Simulation summary

r2SCAN molecular dynamics gives the recoil ejection of O from the surface of bare monoclinic ZrO2(-111) (kick along the outward normal to the O atom, which has 2 O-Zr bonds to the surface and is outermost, 1.33 nm² cell at 0 K, one trajectory after a recoil of 10.6 eV) a gain in potential energy (at 4.9 fs) of 1.76 eV, a gain in potential energy (at 10.56 fs) of 4.65 eV, a gain in potential energy (at 16.35 fs) of 6.43 eV, a gain in potential energy (at 24.68 fs) of 7.44 eV, a gain in potential energy (at 34.19 fs) of 8.07 eV and a gain in potential energy (at 44.9 fs) of 8.50 eV.
DD-PBE0 gives oxygen vacancy in low-density amorphous InGaZnO4 (5.24 g/cm³) (168-atom sample no. 6, Fermi level at the conduction band minimum, against ½O2) (remark: a learned potential made the glass; not checked against measurements; corrected for the glass's own relaxation) a formation energy at the most stable site (charge +2) of 3.76 eV.
HSE06-D3(BJ)//r2SCAN+rVV10 predicts that a neutral C atom on Si's site in clean Si(001)-2×1, with its top layer of As (2.36 nm² cell) (remark: r2SCAN+rVV10 missed its lab check) has a segregation energy from the ninth atomic layer to the second atomic layer (negative if favourable) of 0.68 eV, a segregation energy from the ninth atomic layer to the third atomic layer (between the dimer rows) (negative if favourable) of 0.65 eV, a segregation energy from the ninth atomic layer to the third atomic layer (under a dimer row) (negative if favourable) of -0.96 eV, a segregation energy from the ninth atomic layer to the fourth atomic layer (between the dimer rows) (negative if favourable) of 0.40 eV, a segregation energy from the ninth atomic layer to the fourth atomic layer (under a dimer row) (negative if favourable) of -0.58 eV and a segregation energy from the ninth atomic layer to the sixth atomic layer (negative if favourable) of -0.03 eV.
ωB97M-V//PBE0-D3(BJ) gives the gas-phase reaction SbCl → Sb + Cl a bond dissociation enthalpy at 298 K of 308.2 kJ/mol, a Gibbs energy of reaction at 298 K and 1 bar of 280 kJ/mol, a Gibbs energy of reaction at 500 K and 1 bar of 261 kJ/mol and a Gibbs energy of reaction at 700 K and 1 bar of 242 kJ/mol.
LC-ωPBE-D3(BJ)/SMD//B3LYP-D4 gives the aqueous cleavage of the Si-Si bond of SiH2-SiH2 in the ring SiH2(SiH2)4 (a cluster model of amorphous silicon) by F⁻ (3 further explicit waters, etchant at 1 mol/L, associative path) (remark: this method missed its lab check; no saddle was found, so a constrained structure stands in for it; in ωB97M-V/SMD it lies below a neighboring minimum, so is no barrier from that side) a Gibbs energy of the second transition state relative to the separated reactants (Si-Si breaks, 25 °C) of 93.1 kJ/mol and a Gibbs energy of the third transition state relative to the separated reactants (Si-O forms, 25 °C) of 96.9 kJ/mol.
rev-vdW-DF2 predicts that the (10-11) surface of TaSi2 (P6422) (outer planes as cut: Ta/TaSi/Si/Si at depths of 0.0/0.6/1.1/1.7 Å) (remark: not checked against measurements) has a work function of 4.0 eV. Measurements on TaSi2 (P6222) find a work function of 4.71 eV (298 K).
r²SCAN gives a Zn atom (neighbours O at 1.93, 1.95 and 1.95 Å; nearest metal Zn at 2.85 Å; 1.87 Å from the defect) at an O vacancy (charge +1; the missing O was bonded to 4 Zn; nearest metals Zn at 1.9 Å, Zn at 1.9 Å, Zn at 2.7 Å, Zn at 2.7 Å and Zn at 3.4 Å) in amorphous oxide with a metal composition of In:Ga:Zn = 1:1:4 (remark: not checked against measurements; a learned potential made the glass; it may ionize in a larger cell; the isotropic part lacks core polarization; this form is never the stable one in HSE06) an isotropic ⁶⁷Zn hyperfine coupling of 109 MHz, a principal ⁶⁷Zn hyperfine value (smallest in size) of 99.0 MHz, a principal ⁶⁷Zn hyperfine value (middle in size) of 104 MHz and a principal ⁶⁷Zn hyperfine value (largest in size) of 124 MHz.
rev-vdW-DF2 predicts that Al(N(CH3)2)2Cp adsorbed on Al-terminated γ-TiAl(110) has a zero-point energy change on adsorption of 0.08 eV, a net Bader charge on the adsorbate of -1.13 e, a work function change on adsorption (one adsorbate per 1.83 nm²) of -0.58 eV and a highest harmonic wavenumber of the adsorbate of 3161 cm-1.
CCSD(T)//ωB97X-D3(BJ) predicts that gaseous Si(OMe)2 (name: dimethoxosilicon) (remark: not checked against measurements) has a vertical ionization energy of 9.25 eV and an adiabatic ionization energy of 8.60 eV.
LAK + Landauer transport gives the 42° (5 -1 2)/(2 -1 -1) asymmetric grain boundary in MnP-type RhSi (remark: the same calculation in r2SCAN missed its lab check on pure metals' clean boundaries; a lower structure may exist; sensitive to the cell, as the crystal has few channels) a specific resistance of 8.27 fΩ m², a mean electron reflection probability (incident from the (5 -1 2) grain) of 58.8 %, a mean electron reflection probability (incident from the (2 -1 -1) grain) of 68.8 % and a Landauer conductance per area of 0.07715 ×10¹⁵ S/m².
B3LYP-D4/C-PCM gives the aqueous cleavage of the Sn-O bond of Sn(OH)3-OGa(OH)2(H2O) (a cluster model of an oxide of In, Ga, Zn or Sn, such as IGZO or ITO) by HCl (3 further explicit waters, etchant at 1 mol/L, its parts already together, a path on which the metal first binds the new group) (remark: this method missed its lab check; the metal has fewer neighbors than in many solids, so may react far more easily than its film; the metal may hold too few waters; ωB97M-V's barriers on metals are below measured ones; forms with a further bridge, which can be much lower, were left out) a Gibbs energy rise at 25 °C (between the two points that set ωB97M-V's barrier) of 44.7 kJ/mol.
transition-state theory on r2SCAN+rVV10 predicts that the ligand transfer O* + BF3 → O-BF2* + F*, which hands F to a top In atom (originally bonded to 5 O) on pristine bixbyite In2O3(111) surface (1.78 nm² cell) (remark: not checked against measurements; the ligand ends on another atom) has a log10 of the rate constant of crossing the barrier in s⁻¹ (from the adsorbed state, 150 °C) of 7.6, a log10 of the rate constant of crossing the barrier in s⁻¹ (from the adsorbed state, 250 °C) of 8.8 and a log10 of the rate constant of crossing the barrier in s⁻¹ (from the adsorbed state, 350 °C) of 9.6.